Simulation summary

disulfur dibromide (space group Aea2, orthorhombic) / r²SCAN+rVV10 / electron mass (along b): 2.3 m_e / electron mass (along c): 2.5 m_e / electron mass (along a): 41 m_e
Cu1 In1 S4 Y2 (space group Cmcm, orthorhombic) / r²SCAN shifted to the HSE06 gap / refractive index at 589 nm (along a): 2.94 / refractive index at 589 nm (along b): 2.81 / refractive index at 589 nm (along c): 2.91
As3 Ir4 La2 Zn1 (space group P-4m2, tetragonal) / r²SCAN / mean Bader basin volume (La): 20.0 Å³ / mean Bader basin volume (Ir): 20.9 Å³ / mean Bader basin volume (Zn): 12.2 Å³ / mean Bader basin volume (As): 16.3 Å³
Ag4 Au1 F1 (space group P4/mmm, tetragonal) / r²SCAN (remark: metallic, and in good metals electrons carry most of the heat) / bulk over shear modulus: 8.03 / longitudinal sound speed: 3.39 km/s / transverse sound speed: 1.11 km/s / mean sound speed: 1.26 km/s / Debye temperature: 149 K / minimum lattice thermal conductivity: 0.49 W/(m K)